According to HSE06, a complex of substitutional S and a F interstitial defect in Si (charge 0, spin 1/2, about Cs symmetry, nucleus: S with 3 Si at 2.31 Å and 1 F at 2.47 Å, part of the defect, 2.31 Å from the atom with the most spin) (remark: probably depends on the cell's size; sensitive to the k-mesh) has a C_Q(³³S) of 25.5 MHz, an EFG asymmetry (V_xx − V_yy)/V_zz of 0.02, a Voronoi spin population of the atom of 0.033 electrons, a s-projected spin magnetization within the atom's PAW sphere of 0.019 electrons, a l = 1 component of the spin population in the atom's PAW sphere of 0.009 electrons and an integrated d spin density inside the atomic PAW sphere of 0.001 electrons.
At the r2SCAN on HSE06 geometries level, a complex of O-site S and Hf-site Sc in monoclinic HfO2 (charge 0, spin 1/2, on the O site with 3 Hf at a mean 2.08 Å, about C1 symmetry, nucleus: S with 2 O at 2.35 to 2.62 Å, 1 Sc at 2.41 Å and 3 Hf at 2.44 to 2.85 Å, part of the defect and with the most spin) (remark: this charge is never the stable one) shows a C_Q(³³S) of -31.1 MHz and a Voronoi spin population of the atom of 0.524 electrons.